Computed values

| crystal | system | method | remark | result |
|---|---|---|---|---|
| amorphous oxide of Ga and Zn in the atomic ratio 1:5 | Ga atom (bonded to 4 O; 3.84 Å from the defect) at interstitial H (charge +1; as a hydroxyl; nearest metals Zn at 2.5 Å, Zn at 2.6 Å, Zn at 2.6 Å, Zn at 2.7 Å and Zn at 2.7 Å) | LAK on r²SCAN geometries | such values missed their lab check; a learned potential made the glass; includes a lasting rearrangement of the glass | ⁷¹Ga quadrupole coupling constant (C_Q) 13.1 MHz |
| amorphous multicomponent oxide with In, Ga and Zn cations in a mole ratio of 1:4:1 | Ga atom (bonded to 4 O at 1.82 to 1.90 Å), melt-quench model no. 8, without defects | HSE06 on r²SCAN geometries | such values missed their lab check; a learned potential made the glass | ⁷¹Ga quadrupole coupling constant (C_Q) -17.9 MHz |
| amorphous oxide of In and Ga in the atomic ratio 1:1 | Ga atom (with a share of the trapped electrons; neighbours O at 1.84, 1.94, 2.06 and 2.21 Å; nearest metal In at 2.69 Å; 1.7 Å from the defect) at an O vacancy holding one H (charge -1; as H on metal; the missing O was bonded to 3 In and 1 Ga; nearest metals Ga at 1.7 Å, In at 2.0 Å, In at 2.4 Å, In at 2.7 Å and In at 2.9 Å) | DFT-r2SCAN | such values missed their lab check; a learned potential made the glass; the structure isn't a minimum in HSE06; it may ionize in a larger cell; metals trap two of the electrons, and in HSE06 such forms are almost never as stable as charge +1 | ⁷¹Ga quadrupole coupling constant (C_Q) 20.9 MHz; η (EFG) 0.81 |
| amorphous oxide of In and Ga in the atomic ratio 1:2 | Ga atom (bonded to 4 O; 3.63 Å from the defect) at an O vacancy (charge 0; the missing O was bonded to 2 Ga; nearest metals Ga at 1.6 Å, Ga at 1.7 Å, Ga at 2.6 Å, In at 3.3 Å and In at 3.5 Å) | HSE06 on r²SCAN geometries | such values missed their lab check; a learned potential made the glass | ⁷¹Ga quadrupole coupling constant (C_Q) 21.1 MHz |
| amorphous In-Ga-Zn oxide (In:Ga:Zn = 2:3:1) | Ga atom (with a share of the trapped electrons; neighbours O at 1.89, 1.91 and 1.96 Å; nearest metal Ga at 2.49 Å; 2.65 Å from the defect) at interstitial H (charge -1; as a hydroxyl; nearest metals In at 2.3 Å, Ga at 2.5 Å, Ga at 2.6 Å, Ga at 2.7 Å and Zn at 3.0 Å) | DFT-r2SCAN | such values missed their lab check; a learned potential made the glass; metals trap two of the electrons, and in HSE06 such forms are almost never as stable as charge +1; includes a lasting rearrangement of the glass | ⁷¹Ga quadrupole coupling constant (C_Q) -22.9 MHz; η (EFG) 0.29 |
| amorphous oxide of In and Ga in the atomic ratio 2:1 | Ga atom (bonded to 4 O; 3.19 Å from the defect) at interstitial H (charge -1; as H on metal; nearest metals In at 1.8 Å, In at 2.0 Å, In at 2.1 Å, Ga at 3.2 Å and In at 3.5 Å) | LAK on r²SCAN geometries | such values missed their lab check; a learned potential made the glass; usually not the lowest form at this charge | ⁷¹Ga quadrupole coupling constant (C_Q) 7.3 MHz |
| amorphous multicomponent oxide with In, Ga and Zn cations in a mole ratio of 4:2:3 | Ga atom (neighbours O at 1.84, 1.86 and 1.89 Å; H at 1.52 Å; nearest metal In at 3.05 Å; 1.52 Å from the defect) at an O vacancy with one H 2.2 Å away (charge -1; as H on metal; the missing O was bonded to 2 In and 2 Ga; the metals nearest to the vacant site are In at 1.5 Å, Zn at 1.7 Å, In at 2.3 Å, Ga at 2.8 Å and Ga at 3.7 Å) | DFT-r2SCAN | such values missed their lab check; a learned potential made the glass; metals trap two of the electrons, and in HSE06 such forms are almost never as stable as charge +1 | ⁷¹Ga quadrupole coupling constant (C_Q) -25.9 MHz; η (EFG) 0.36 |
| amorphous In-Ga-Zn oxide (In:Ga:Zn = 1:2:1) | Ga atom (bonded to 4 O; 3.82 Å from the defect) at an O vacancy (charge +2; the missing O was bonded to 2 In and 1 Ga; nearest metals Ga at 2.4 Å, In at 2.4 Å, In at 2.4 Å, Zn at 3.0 Å and In at 3.6 Å) | DFT-r2SCAN | such values missed their lab check; a learned potential made the glass | ⁷¹Ga quadrupole coupling constant (C_Q) 11.9 MHz; η (EFG) 0.56 |
| amorphous oxide of Ga and Zn in the atomic ratio 5:1 | Ga atom (bonded to 5 O; 3.59 Å from the defect) at an O vacancy holding two H (charge 0; as two H on metals; the missing O was bonded to 3 Ga; nearest metals Ga at 1.9 Å, Ga at 2.1 Å, Ga at 2.6 Å, Ga at 3.0 Å and Ga at 3.4 Å) | LAK on r²SCAN geometries | such values missed their lab check; a learned potential made the glass | ⁷¹Ga quadrupole coupling constant (C_Q) 19.5 MHz |
| amorphous oxide of Ga and Zn in the atomic ratio 2:1 | Ga atom (bonded to 4 O at 1.81 to 1.94 Å), melt-quench model no. 4, without defects | DFT-r2SCAN | such values missed their lab check; a learned potential made the glass | ⁷¹Ga quadrupole coupling constant (C_Q) 23.1 MHz; η (EFG) 0.39 |
| amorphous multicomponent oxide with In, Ga and Zn cations in a mole ratio of 3:2:1 | Ga atom (bonded to 4 O; 3.65 Å from the defect) at interstitial H (charge +1; as a hydroxyl; nearest metals Ga at 2.4 Å, Zn at 2.7 Å, In at 2.7 Å, Ga at 2.8 Å and In at 3.2 Å) | LAK on r²SCAN geometries | such values missed their lab check; a learned potential made the glass | ⁷¹Ga quadrupole coupling constant (C_Q) 12.8 MHz |
| amorphous multicomponent oxide with In, Ga and Zn cations in a mole ratio of 3:1:1 | Ga atom (bonded to 4 O; 3.75 Å from the defect) at an O vacancy (charge +2; the missing O was bonded to 3 In; nearest metals In at 2.2 Å, In at 2.5 Å, In at 3.1 Å, Ga at 3.5 Å and In at 3.5 Å) | DFT-r2SCAN | such values missed their lab check; a learned potential made the glass | ⁷¹Ga quadrupole coupling constant (C_Q) 27.7 MHz; η (EFG) 0.27 |